First-principles data

Compound	Symmetry	Case	Method	Remark	Result
NbCuNi6	Cmmm	at 2 GPa	r²SCAN+SOC	-	DOS within ~0.2 eV of EF 1.023 states/eV per atom
Sr2LiSi	Amm2, #38	-	rev-vdW-DF2	-	DOS within ~0.2 eV of EF 0.719 states/eV per atom; average vF 2.750 10⁵ m/s
Ni3In	P6_3/mmc, #194	+3% (11-20) biaxial strain	HISS	doubtful: the cell isn't fully relaxed	DOS within ~0.2 eV of EF 0.316 states/eV per atom; electron spin polarization in an energy window around EF -6.73 %; largest atomic spin magnetic moment 0.962 μ_B; elastic strain energy 44.95 meV/atom; mean biaxial stress (tension positive) 5.977 GPa
RuTeF	P3m1, #156	-	LDA	-	DOS within ~0.2 eV of EF 0.808 states/eV per atom; average vF 1.710 10⁵ m/s; electron spin polarization in an energy window around EF -79.77 %; largest atomic spin magnetic moment 0.830 μ_B
SrYAg2	P4/mmm	on the lattice of SrCaAg2	r2SCAN	doubtful: the average over energy may be far from the value at the Fermi level itself, and can even change the other way	DOS within ~0.2 eV of EF 0.828 states/eV per atom
Mg5Y	P4/mmm, #123	-	HSE06	-	DOS within ~0.2 eV of EF 0.399 states/eV per atom
Mn2RhB2	Cmmm	+1.5% shear strain between [010] and [001]	r2SCAN	-	DOS within ~0.2 eV of EF 0.370 states/eV per atom; electron spin polarization in an energy window around EF 23.70 %; largest atomic spin magnetic moment 3.094 μ_B; elastic strain energy 1.123 meV/atom; shear stress τ 2.394 GPa
AgCu2SbTe4	I-42m	+1.5% biaxial strain in the (110) plane	M11-L	-	DOS within ~0.2 eV of EF 0.087 states/eV per atom
Rh5Cd	P4/mmm	+1.2% uniaxial strain along [110]	r2SCAN	-	DOS within ~0.2 eV of EF 1.280 states/eV per atom; elastic strain energy 1.634 meV/atom; applied uniaxial stress (σ > 0 for tension) 2.916 GPa
chromium diboride	R-3m, #166	lattice fixed to that of MoB2	r²SCAN-L	-	DOS within ~0.2 eV of EF 0.558 states/eV per atom
MgGa	Pm-3m, #221	-	HSE06	-	DOS within ~0.2 eV of EF 0.329 states/eV per atom; average vF 15.75 10⁵ m/s
SrAgSi	P6_3/mmc, #194	-	PBEsol	-	DOS within ~0.2 eV of EF 0.859 states/eV per atom; VRH shear modulus G 26.05 GPa; VRH Young's modulus 67.88 GPa; stiffness matrix element C11 108.7 GPa; stiffness matrix element C12 61.14 GPa; stiffness matrix element C13 33.95 GPa
Y2CoPdC	P4/mmm, #123	-	SCAN+rVV10	-	DOS within ~0.2 eV of EF 0.440 states/eV per atom
TiIrZn2	F-43m, #216	-	r2SCAN	-	DOS within ~0.2 eV of EF 0.720 states/eV per atom; average vF 3.450 10⁵ m/s; intraband plasma frequency ωp (isotropic average) 4.265 eV; directionally averaged resistivity–mean free path product 10.34 10⁻¹⁶ Ω m²
TiNbAl6	Cmmm	-	WC	-	DOS within ~0.2 eV of EF 0.321 states/eV per atom
ZrTaZn	Imma, #74	-	LDA	-	DOS within ~0.2 eV of EF 0.969 states/eV per atom
AlTi5	P-6m2, #187	P = 10 GPa	HSE06	-	DOS within ~0.2 eV of EF 0.507 states/eV per atom
LaAgSb2	P4/nmm, #129	-	PBEsol	-	DOS within ~0.2 eV of EF 0.270 states/eV per atom
Ge3C	P3m1, #156	(10-10) in-plane biaxial strain of -2.4%, no out-of-plane cell relaxation	LDA	-	DOS within ~0.2 eV of EF 0.209 states/eV per atom; average vF 4.584 10⁵ m/s; elastic strain energy 16.44 meV/atom; mean biaxial stress (tension positive) -6.799 GPa
RhCu5	Cmmm	-	r²SCAN+SOC	-	DOS within ~0.2 eV of EF 0.439 states/eV per atom
SrPt4Ag	F-43m, #216	lattice fixed to that of CaPt4Ag	HSE06	-	DOS within ~0.2 eV of EF 0.422 states/eV per atom
AuCuSb	F-43m, #216	lattice fixed to that of AuSnSb	r2SCAN	-	DOS within ~0.2 eV of EF 0.433 states/eV per atom; average vF 7.768 10⁵ m/s
PdSn4	Ccce	on the lattice of AuSn4	r²SCAN+D3(BJ)+SOC	-	DOS within ~0.2 eV of EF 0.355 states/eV per atom
LaTiO	P4/nmm, #129	-	LAK	-	DOS within ~0.2 eV of EF 0.636 states/eV per atom; electron spin polarization in an energy window around EF -22.48 %; largest atomic spin magnetic moment 0.795 μ_B
TiNbSe4	P2/m	-2% biaxial strain in the (001) plane	r²SCAN+D3(BJ)	-	DOS within ~0.2 eV of EF 0.444 states/eV per atom; elastic strain energy 8.223 meV/atom; mean biaxial stress (tension positive) -3.195 GPa
AgCu4In	F-43m, #216	-	BEEF-vdW	-	DOS within ~0.2 eV of EF 0.348 states/eV per atom
PdCu7	Fm-3m	-	r²SCAN+rVV10	-	DOS within ~0.2 eV of EF 0.277 states/eV per atom
Ba2AuSi	R3m, #160	-	PBEsol	-	DOS within ~0.2 eV of EF 0.777 states/eV per atom; average vF 2.983 10⁵ m/s; VRH shear modulus G 7.31 GPa; VRH Young's modulus 19.10 GPa; stiffness matrix element C11 44.15 GPa; stiffness matrix element C12 6.08 GPa
Ti4PtLi	P4/mmm, #123	-	PBEsol	-	DOS within ~0.2 eV of EF 0.557 states/eV per atom
TiZnGa	P-6m2	-	r2SCAN	-	DOS within ~0.2 eV of EF 0.391 states/eV per atom; average vF 3.773 10⁵ m/s; intraband plasma frequency ωp (isotropic average) 3.332 eV; intraband plasma frequency ωp (E ∥ ab) 2.048 eV; intraband plasma frequency ωp (E ∥ c) 4.992 eV; directionally averaged resistivity–mean free path product 19.50 10⁻¹⁶ Ω m²
SrSn2	I41/amd	-	WC	-	DOS within ~0.2 eV of EF 0.472 states/eV per atom
YNiAs	P6_3/mmc, #194	-	WC	-	DOS within ~0.2 eV of EF 0.433 states/eV per atom